Calculated properties

DD-PBE0 on HSE06 geometries gives the H–N complex (H_i–N_O) in baddeleyite (zirconia) (charge +1, spin 1/2, on the O site with 3 Zr at a mean 2.09 Å, about C1 symmetry, nucleus: Zr with 6 O at 2.10 to 2.22 Å, 1 N at 2.22 Å and 1 H at 2.38 Å, 2.22 Å from the atom with the most spin) (remark: this charge is never the stable one; the isotropic part is numerically unsure by about 3 MHz; the isotropic part lacks core polarization) an isotropic ⁹¹Zr hyperfine coupling a of 4.26 MHz.